DFT results

Within r²SCAN shifted to the HSE06 gap, S5Sr2UZn (Cmc2_1, no. 36) is found to have a birefringence Δn at 589 nm of 0.410. Ba2CdS5U (Cmc2_1, no. 36) was studied in r²SCAN+rVV10 shifted to the HSE06 gap, where its birefringence Δn at 589 nm equals 0.272. Ac2NpS6Tl3 (C2/m, no. 12) was studied in r²SCAN+rVV10 shifted to the HSE06 gap, where its birefringence Δn at 589 nm equals 0.129. Cu2H2KO10S2 (C2/m, no. 12) was studied in r²SCAN shifted to the HSE06 gap, where its birefringence Δn at 589 nm equals 1.265.